First-principles data

Crystal  Symmetry  Case  Theory  Result
Mo2CsF7  P4/mmm, #123  -  r2SCAN linear response, mean field  mean-field Néel temperature by linear response 437 K
Li2ReO3  C2/c  -  r2SCAN linear response, mean field  mean-field Néel temperature by linear response 1150 K
KMnCl3  P4/mbm  -  r2SCAN linear response, mean field  mean-field Néel temperature by linear response 177 K
PdCoRb2F6  P4/mmm, #123  transition: Néel  PBE+U linear response, mean field  mean-field Néel temperature by linear response 526 K
TiCrSiO5  C2/c, #15  transition: Néel  r2SCAN+U linear response  mean-field Néel temperature by linear response 539 K; Curie-Weiss temperature by linear response -158 K; magnon bandwidth by linear response 383 meV
Os2SrO6  R32, #155  -  r2SCAN linear response, mean field  mean-field Néel temperature by linear response 1030 K
BaMn2N2  I4/mmm  transition: Néel  PBE+U linear response, mean field  mean-field Néel temperature by linear response 2024 K
MnK2Cl5  P4/mmm, #123  -  r2SCAN linear response, mean field  mean-field Néel temperature by linear response 262 K
Sr3Fe2O5  Immm  -  r2SCAN linear response, mean field  mean-field Néel temperature by linear response 513 K
PtRbF3  Pm-3m, #221  -  r2SCAN linear response, mean field  mean-field Néel temperature by linear response 1064 K
CrNdS3  Pnma, #62  -  r2SCAN linear response, mean field  mean-field Néel temperature by linear response 230 K
NiCa2O2Cl2  I4/mmm, #139  -  r2SCAN linear response, mean field  mean-field Néel temperature by linear response 482 K
Fe2CsTe3  Cmcm, #63  transition: Néel  r2SCAN linear response, mean field  mean-field Néel temperature by linear response 1555 K
Mn5Ge3N8  P1  transition: Néel  r2SCAN linear response  mean-field Néel temperature by linear response 754 K; Curie-Weiss temperature by linear response -895 K; magnon bandwidth by linear response 106 meV; magnon speed by linear response 28.9 km/s
VCoCs2Cl6  P-3m1, #164  transition: Néel  r2SCAN linear response, mean field  mean-field Néel temperature by linear response 439 K
La2MnAs2Se  Pmmn  transition: Néel  r2SCAN linear response, mean field  mean-field Néel temperature by linear response 1005 K
CoCuLaSrO5  Pmm2, #25  -  r2SCAN linear response, mean field  mean-field Néel temperature by linear response 898 K
MoLuI2Cl4  Pmma, #51  transition: Néel  r2SCAN linear response, mean field  mean-field Néel temperature by linear response 495 K
cubic perovskite PdRbF3  -  -  r2SCAN linear response, mean field  mean-field Néel temperature by linear response 1065 K
CrCaO2  P4/mmm, #123  -  r2SCAN linear response, mean field  mean-field Néel temperature by linear response 1131 K
FeCsO2  I-42d, #122  -  r2SCAN linear response, mean field  mean-field Néel temperature by linear response 1650 K
Sr2Ni2O3F2  Fmmm  transition: Néel  r2SCAN linear response, mean field  mean-field Néel temperature by linear response 653 K
Fe4BaO7  P6_3/m, #176  -  r2SCAN linear response, mean field  mean-field Néel temperature by linear response 1355 K
Fe2KRbF6  I422, #97  transition: Néel  r2SCAN linear response, mean field  mean-field Néel temperature by linear response 187 K